* 1L-WSe₂/1L-GaSe: r2SCAN+rVV10 with HSE06 band edges (remark: this method failed a lab check: barrier for holes) barrier height for holes going from GaSe to WSe₂ -1.09 eV
* rhombohedral LaAlO₃ (112̄0)/tetragonal CuGaSe₂ (110) heterojunction, lattice match 2: r2SCAN+rVV10 with HSE06 band edges barrier height for holes going from LaAlO₃ to CuGaSe₂ -3.27 eV, barrier height for electrons going from CuGaSe₂ to LaAlO₃ 0.612 eV
* antifluorite Na₂Te (111)/cubic SrO (100) heterojunction: r2SCAN+rVV10 with HSE06 band edges barrier height for holes going from Na₂Te to SrO 0.558 eV, barrier height for electrons going from SrO to Na₂Te -1.50 eV
* hexagonal Re (0001) on a cubic Li₂Se (111) substrate: r2SCAN+rVV10 with HSE06 band edges (remark: this method failed a lab check: a barrier's change between two metals on one substrate) n-type Schottky barrier 1.07 eV, p-type Schottky barrier 2.60 eV
* Zn (101̄0)/1L MoS₂ junction: r2SCAN+rVV10 with HSE06 band edges (remark: this method failed a lab check: a barrier's change between two contacts, against spectra) n-type Schottky barrier 0.495 eV, p-type Schottky barrier 1.58 eV
* LaLuO3/SrSnO3 on BaSn0.75Ti0.25O3(001): a dielectric-dependent hybrid with spin–orbit coupling barrier height for holes going from LaLuO₃ to SrSnO₃ 0.959 eV, calculated bandgap of LaLuO₃ 6.59 eV, calculated bandgap of SrSnO₃ 4.07 eV
* RhRu in contact with a-SiO₂: r2SCAN meta-GGA (remark: a learned potential made the glass) effective gate work function φm,eff 4.32 eV, vacuum WF of the gate electrode with the dielectric removed 4.64 eV, W_sep (unrelaxed) 0.575 J/m²
* orthorhombic SrZnO₂ (001)/cubic CaS (100) heterojunction: r2SCAN+rVV10 with HSE06 band edges barrier height for holes going from SrZnO₂ to CaS -0.722 eV, barrier height for electrons going from CaS to SrZnO₂ -0.262 eV
* P42/mnm GeO2(100) on I4/mmm Ba2ZrO4(001): r2SCAN+rVV10 work of separation W_sep 0.490 J/m², shortest distance across the interface 2.95 Å, interfacial dipole energy 1.94 eV
* orthorhombic GdAlO₃ (100) on tetragonal SrO₂ (001), lattice match 2: r2SCAN+rVV10 work of separation W_sep 0.964 J/m², shortest distance across the interface 2.25 Å, interfacial dipole energy 1.09 eV
* 1L-LaOI/1L-GaS: HSE06 with r2SCAN's spin-orbit shift calculated bandgap of GaS 3.30 eV, calculated bandgap of LaOI 4.50 eV
* MAX-phase V₂GaC: r2SCAN meta-GGA volume per atom 12 A^3/atom
* 1L-GaS/1L-TiNBr: r2SCAN+rVV10 E_bind 11.5 meV/Å², interlayer separation 3.48 Å, interface dipole potential step 0.0105 eV
* VSi2 on Cd2SeTe(110): r2SCAN meta-GGA interfacial energy per unit area (γ_int) 1.62 J/m²
* 1L-Sb₂Te₂Se/1L-SnS₂: r2SCAN+rVV10 E_bind 13.6 meV/Å², interlayer separation 3.50 Å, interface dipole potential step -0.158 eV
* cubic TiW (100) [bcc (100)] on bcc W (100), lattice match 3: r2SCAN+rVV10 work of separation W_sep 7.79 J/m², shortest distance across the interface 2.72 Å, ΔΦ (TiW relative to W) -0.623 eV